(101) surface of α-cristobalite SiO₂ with a single-silanol density of 4.9 nm⁻², Si atom (in H5N2Si; bonded to 2 H and N, and to O of the surface) of the adsorbed product of the step O-SiH3* + N2H4 → O-SiH2(NHNH2)* + H2 (earlier: SiH3(NiPr2) binds at O-H and loses NiPr2 as HNiPr2), coverage 0.61 per nm² by r²SCAN ΔSCF on r²SCAN+rVV10 geometries (remark: not checked against measurements; the product may have lower forms) → core-level Si 2p3/2 binding-energy shift (relative to Si bonded to 3 H and N in gaseous SiH3(NiPr2)) 1.02 eV, initial-state part of the Si 2p3/2 shift (relative to Si bonded to 3 H and N in gaseous SiH3(NiPr2)) 1.35 eV, final-state (screening) part of the Si 2p3/2 shift (relative to Si bonded to 3 H and N in gaseous SiH3(NiPr2)) -0.33 eV